LAK on r2SCAN geometries gives an O atom (bonded to 3 Ga; 3.33 Å from the defect) at an O vacancy holding one H (charge +1; as H on metal; the missing O was bonded to 1 Ga and 3 Zn; nearest metals Zn at 1.8 Å, Zn at 1.9 Å, Zn at 2.8 Å, Ga at 3.0 Å and Zn at 3.2 Å) in a-Ga-Zn-O (cation ratio Ga:Zn = 1:2) (remark: such values missed their lab check; a learned potential made the glass; includes a lasting rearrangement of the glass) a ¹⁷O NMR quadrupolar coupling parameter C_Q of 5.49 MHz.

HSE06 on r2SCAN geometries gives an O atom (bonded to 2 Ga and 1 Zn; 2.77 Å from the defect) at an O vacancy holding one H (charge +1; as H on metal; the missing O was bonded to 2 Ga and 2 Zn; nearest metals Zn at 1.8 Å, Ga at 1.9 Å, Ga at 2.4 Å, Zn at 2.4 Å and Ga at 3.5 Å) in amorphous In-Ga-Zn-O (In:Ga:Zn = 1:3:6) (remark: such values missed their lab check; a learned potential made the glass) a ¹⁷O NMR quadrupolar coupling parameter C_Q of 3.88 MHz.

LAK on r2SCAN geometries gives an O atom (bonded to 3 Ga; 2.45 Å from the defect) (the lower in coupling of 2 such) at an O vacancy holding two H (charge 0; as two H on metals; the missing O was bonded to 3 Ga; nearest metals Ga at 1.9 Å, Ga at 2.2 Å, Ga at 2.6 Å, Ga at 2.7 Å and Ga at 2.9 Å) in Ga₂O₃ in the amorphous state (remark: such values missed their lab check; a learned potential made the glass) a ¹⁷O NMR quadrupolar coupling parameter C_Q of 4.79 MHz.

r²SCAN gives an O atom (bonded to 2 In and 1 Zn; 2.72 Å from the defect) at an O vacancy holding one H (charge -1; as H on metal; the missing O was bonded to 3 In and 1 Zn; nearest metals In at 2.0 Å, In at 2.0 Å, Zn at 2.3 Å, In at 2.7 Å and Zn at 3.2 Å) in amorphous In-Ga-Zn-O (In:Ga:Zn = 4:2:3) (remark: such values missed their lab check; a learned potential made the glass; it may ionize in a larger cell; metals trap two of the electrons, and in HSE06 such forms are almost never as stable as charge +1) a ¹⁷O NMR quadrupolar coupling parameter C_Q of 5.01 MHz and an asymmetry parameter η of the electric field gradient tensor of 0.29.

r2SCAN with semicore states gives an O atom (bonded to 3 In and 1 Ga at 1.96 to 2.32 Å) in a-In-Ga-O (cation ratio In:Ga = 2:1) (defect-free, melt-quenched sample 7) (remark: such values missed their lab check; a learned potential made the glass) a ¹⁷O NMR quadrupolar coupling parameter C_Q of -2.78 MHz.

HSE06 on r2SCAN geometries gives an O atom (bonded to 1 Ga and 2 Zn; 2.75 Å from the defect) at interstitial H (charge -1; as a hydroxyl; nearest metals Zn at 2.4 Å, Ga at 2.4 Å, Zn at 2.5 Å, Zn at 2.7 Å and Zn at 2.7 Å) in a-Ga-Zn-O (cation ratio Ga:Zn = 1:5) (remark: such values missed their lab check; a learned potential made the glass; metals trap two of the electrons, and in HSE06 such forms are almost never as stable as charge +1; includes a lasting rearrangement of the glass; the sign means little, as η is near 1) a ¹⁷O NMR quadrupolar coupling parameter C_Q of -5.37 MHz.

r²SCAN predicts that an O atom (bonded to 2 Ga and 1 Zn; to 2 Ga and 2 Zn without the defect; 2.65 Å from the defect) at an O vacancy with one H 2.1 Å away (charge -1; as H on metal; the missing O was bonded to 2 In, 1 Ga and 1 Zn; the metals nearest to the vacant site are In at 1.3 Å, In at 2.1 Å, Ga at 2.3 Å, Zn at 2.7 Å and Ga at 3.4 Å) in a-InGaZnO₄ obtained at a quenching rate of 3 K ps⁻¹ (remark: such values missed their lab check; a learned potential made the glass; metals trap two of the electrons, and in HSE06 such forms are almost never as stable as charge +1) has a ¹⁷O NMR quadrupolar coupling parameter C_Q of 4.68 MHz and an asymmetry parameter η of the electric field gradient tensor of 0.34.

LAK on r2SCAN geometries gives an O atom (bonded to 4 In; 3.13 Å from the defect) at an O vacancy holding one H (charge +1; as H on metal; the missing O was bonded to 3 In and 1 Zn; nearest metals In at 2.1 Å, In at 2.2 Å, In at 2.6 Å, Zn at 3.3 Å and In at 3.4 Å) in a-In-Zn-O (cation ratio In:Zn = 5:1) (remark: such values missed their lab check; a learned potential made the glass) a ¹⁷O NMR quadrupolar coupling parameter C_Q of 3.54 MHz.